Calculated properties

At the EAM (force field) level, the (110) CoMoTa2 surface [Fm-3m, No. 225] (6.6 Å thick film) shows a surface energy per unit area of 2.04 J/m^2.
According to PET-OMAD-S (machine-learned potential), the (100) SnRh2 surface [Pnma, No. 62] (8.3 Å thick film) has a surface energy per unit area of 1.72 J/m^2.
At the vdW-DF-cx level, the (010) surface of Si2N2O [Cmc21] (8.3 Å film) (remark: doubtful: it includes the strain energy of another functional's geometry) shows a surface energy per unit area of 2.36 J/m^2.
According to PBEsol, the (11-20) wurtzite cadmium monosulfide surface (4.2 Å thick film) (remark: doubtful: it includes the strain energy of another functional's geometry) has a surface energy per unit area of 0.37 J/m^2.
According to PBE, the (010) baddeleyite-type hafnium(IV) oxide surface (10.4 Å thick film) has a surface energy per unit area of 2.46 J/m^2.
At the PBEsol level, the (11-20) surface of AgAl3 [P-6m2] (4.3 Å film) shows a surface energy per unit area of 1.08 J/m^2.
According to PBEsol, the (10-10) AlInO3 surface [P6_3/mmc, No. 194] (5.6 Å thick film) has a surface energy per unit area of 0.94 J/m^2.
At the PBE level, the (110) mercury(II) telluride surface [F-43m, No. 216] (7.1 Å thick film) shows a surface energy per unit area of 0.13 J/m^2.
At the PBE level, the (001) MnP-type rhodium monogermanide surface (6.5 Å thick film) (remark: doubtful: it includes the strain energy of another functional's geometry) shows a surface energy per unit area of 1.53 J/m^2.
According to PBEsol, the (001) lithium nitride hydride surface [I4_1/a, No. 88] (9.8 Å thick film) has a surface energy per unit area of 0.88 J/m^2.
At the PBEsol level, the (11-20) surface of TlInS2-III [P63/mmc] (5.7 Å film) shows a surface energy per unit area of 0.46 J/m^2.
According to optB88-vdW, the (100) HfNF surface [Pmn2_1, No. 31] (8.3 Å thick film) has a surface energy per unit area of 2.22 J/m^2.
According to PBEsol, the (111) elemental iron surface [Fm-3m, No. 225] (7.9 Å thick film) (remark: doubtful) has a surface energy per unit area of 3.19 J/m^2. Experiment gives Fe (δ, Im-3m) a mean surface energy of 2.22 J/m² (high temperature, printed temperature unit doubtful).
At the PBE+D3(BJ) level, the (110) gallium monoarsenide surface (6.1 Å thick film) (remark: doubtful: it includes the strain energy of another functional's geometry) shows a surface energy per unit area of 0.84 J/m^2. When the (110) surface of GaAs (F-43m) is measured, the surface energy is 0.86 J/m² (zinc-blende, (110) face).
At the PET-OMAD-S (machine-learned potential) level, the (110) ordered Si1.5Ge0.5C surface [C222_1, No. 20] (4.6 Å thick film) shows a surface energy per unit area of 1.33 J/m^2.
According to PET-OMAD-S (machine-learned potential), the (001) indium monochloride surface [Cmcm, No. 63] (11.3 Å thick film) has a surface energy per unit area of 0.19 J/m^2.
According to PBEsol+D3, the (0001) trigonal tellurium surface (15.9 Å thick film) (remark: doubtful: it includes the strain energy of another functional's geometry) has a surface energy per unit area of 0.76 J/m^2.
At the r2SCAN level, the (001) surface of InI [Cmcm] (7.0 Å film) shows a surface energy per unit area of 0.17 J/m^2.
At the PET-OMat-S (machine-learned potential) level, the (110) ordered Mg0.5Zn0.5Te surface [Pmc2_1, No. 26] (7.8 Å thick film) shows a surface energy per unit area of 0.23 J/m^2.
According to PBE, the (001) indium monobismuthide surface [P4/nmm, No. 129] (4.9 Å thick film) (remark: doubtful: it includes the strain energy of another functional's geometry) has a surface energy per unit area of 0.16 J/m^2.
According to PBEsol, the (100) carborundum surface [C2/m, No. 12] (19.9 Å thick film) has a surface energy per unit area of 1.49 J/m^2. When SiC (hexagonal, P63mc) is measured, the mean surface energy is 3 J/m².
At the PBE level, a (110)-oriented surface of orthorhombic tridymite (silicon(IV) oxide) [C222_1, No. 20] (13.0 Å thick film) (remark: doubtful: it includes the strain energy of another functional's geometry) shows a surface energy per unit area of 1.75 J/m^2. In experiments on SiO2 (amorphous), the mean surface energy is 0.259 J/m² (296 K, surface in air, HF solution calorimetry).
According to PBE, the (001) rock-salt zirconium(III) nitride surface [Fm-3m, No. 225] (4.6 Å thick film) (remark: doubtful: it includes the strain energy of another functional's geometry) has a surface energy per unit area of 1.38 J/m^2.
According to optB88-vdW, the (110) stannic sulfide surface [Pa-3, No. 205] (4.5 Å thick film) has a surface energy per unit area of 0.07 J/m^2.
At the r2SCAN level, the (11-20) ordered Mg0.5Cd0.5S surface [R3m, No. 160] (8.1 Å thick film) shows a surface energy per unit area of 0.55 J/m^2.
At the MACE-MPA-0 (machine-learned potential) level, the (100) surface of ScAlN2 [C2/m] (13.1 Å film) shows a surface energy per unit area of 1.08 J/m^2.
According to PBE, the (010) MoW2Nb surface [Cmm2, No. 35] (9.0 Å thick film) (remark: doubtful: it includes the strain energy of another functional's geometry) has a surface energy per unit area of 2.86 J/m^2.
At the PBE level, the (11-20) Zn2Hg3Se2Te3 surface [R3m, No. 160] (8.9 Å thick film) shows a surface energy per unit area of 0.09 J/m^2.
At the rigid-ion Morse (force field) level, the (110) ordered Sn0.5Si0.5O2 surface [I4_1/amd, No. 141] (7.0 Å thick film) shows a surface energy per unit area of 2.15 J/m^2.
At the MACE-MPA-0 (machine-learned potential) level, the (10-10) 4H-copper surface [P6_3/mmc, No. 194] (4.5 Å thick film) shows a surface energy per unit area of 1.31 J/m^2. In experiments on Cu (Fm-3m), the mean surface energy is 1.725 J/m².
At the PBE+D3(BJ) level, the (11-20) AlIn2Sb2As surface [P3m1, No. 156] (11.1 Å thick film) (remark: doubtful: it includes the strain energy of another functional's geometry) shows a surface energy per unit area of 0.60 J/m^2.
At the PBEsol level, the (001) surface of LiBeAs [P4/nmm] (12.1 Å film) (remark: doubtful: it includes the strain energy of another functional's geometry) shows a surface energy per unit area of 0.36 J/m^2.